orthorhombic Sc6Cu5In (Cmmm) by r²SCAN -> nearest-neighbour Sc–Cu distance 2.77 Å, nearest-neighbour Sc–In distance 2.92 Å
orthorhombic AmPt (Cmcm) by r²SCAN -> magnetic polarization J 1.67 T, electron spin polarisation at εF 81 %
monoclinic Rb2CeScSe4 (P2/m) by r2SCAN+rVV10 -> depth of the other spin channel's band edge below the valence band maximum 1.46 eV, E_CBM(opposite spin) − E_CBM 0.05 eV
Mg3InSn2 (C2/c) by r²SCAN -> ⟨V_Bader⟩(Mg) 8.5 Å^3, ⟨V_Bader⟩(In) 36.1 Å^3, ⟨V_Bader⟩(Sn) 41.6 Å^3